Computed values

Ti2PtSiGe (I4/m) by PET-OMat-S (machine-learned potential) → bulk modulus 153 GPa
VMo3 (Fm-3m), at 5 GPa by HSE06 hybrid DFT → bulk modulus 293 GPa
O3 Sr1 V1 (P21/m) by r2SCAN meta-GGA → bulk modulus 85 GPa
Ag5 Au3 (Amm2) by PET-OMat-S (machine-learned potential) → bulk modulus 104 GPa
WPd8 (I4/mmm) by DFT (PBEsol) → bulk modulus 223 GPa
Al4MnPd5 (P4/mmm) by SevenNet-l3i5 (machine-learned potential) (remark: not the ground state; doubtful: it relaxed to a cell whose proportions differ from the given one's by over 8%) → bulk modulus 134 GPa
GePtS3Se (Pm) by r²SCAN+rVV10 → bulk modulus 44 GPa
Cu1 V11 (Immm) by DFT (PBEsol) → bulk modulus 193 GPa
Cr1 Fe2 Mn1 (Fm-3m) by MACE-MPA-0 (machine-learned potential) → bulk modulus 115 GPa
KTl2TaSe4 (I-42m) by DFT (PBEsol) → bulk modulus 21 GPa
BaAu4Sn (F-43m) by PET-OMat-S (machine-learned potential) → bulk modulus 78 GPa
ordered CdS0.5Se0.5 (P3m1) by r2SCAN meta-GGA → bulk modulus 56 GPa
Fe1 Ni3 Ti4 (P4/mmm) by EAM (force field) → bulk modulus 132 GPa
NaCu2LaAs2 (P-3m1) by PET-OMAD-S (machine-learned potential) → bulk modulus 48 GPa
cadmium tin phosphide (Amm2) by SevenNet-0 (machine-learned potential) → bulk modulus 49 GPa
H4 Se1 Y2 (R-3m) by MACE-MPA-0 (machine-learned potential) → bulk modulus 75 GPa